Simulation summary

[r2SCAN] kieserite-type MgSeO4·H2O, at 300 K: four phonon percent of heat carrying phonons scattering = 8, tunnelling percent of conductivity = 9
[r2SCAN] ThOs4As12 (Im-3), at 300 K: four phonon percent of heat carrying phonons scattering = 9, tunnelling percent of conductivity = 3
[r2SCAN+U+rVV10] Mn(SO4)2 (C2/m), at 300 K: four phonon percent of heat carrying phonons scattering = 16, tunnelling percent of conductivity = 2
[r2SCAN+U] Y3Al3Cr2O12 (Ia-3d), at 300 K: four phonon percent of heat carrying phonons scattering = 2, tunnelling percent of conductivity = 11
[r2SCAN+U] Mn2(SO4)3 (R-3), at 600 K: four phonon percent of heat carrying phonons scattering = 18, tunnelling percent of conductivity = 40
[r2SCAN] Ag2Al2SnS6 (C2/m), at 300 K: four phonon percent of heat carrying phonons scattering = 16, tunnelling percent of conductivity = 8
[r2SCAN] NiC2N4H2 (Pnnm), at 300 K: four phonon percent of heat carrying phonons scattering = 8, tunnelling percent of conductivity = 4
[r2SCAN] Sm(OH)2Cl (Pnma), at 300 K: four phonon percent of heat carrying phonons scattering = 8, tunnelling percent of conductivity = 5
[r2SCAN] AlPO4 (I-4), at 300 K: four phonon percent of heat carrying phonons scattering = 12, tunnelling percent of conductivity = 3
[r2SCAN] Cs2B12H12 (Fm-3), at 300 K: four phonon percent of heat carrying phonons scattering = 19, tunnelling percent of conductivity = 5
[r2SCAN] Sc2(HPO3)3 (P63/m), at 300 K: four phonon percent of heat carrying phonons scattering = 14, tunnelling percent of conductivity = 13
[r2SCAN] BaC4O4 (I4/mcm), at 600 K: four phonon percent of heat carrying phonons scattering = 20, tunnelling percent of conductivity = 13